[r2SCAN] TaP (P6̄m2): density = 11.15 g/cm³, energy of cohesion = 6.69 eV per atom, density of states at the Fermi level = 0.143 per eV per atom; vs observed: TaP (I41md): density 11.143 g/cm³ (X-ray)
[r2SCAN] Pb₂MoO₅ (Cc): density = 8.05 g/cm³, energy of cohesion = 4.93 eV per atom; vs observed: Pb2MoO5 (C2/m): density 7.1 g/cm³ (single crystal)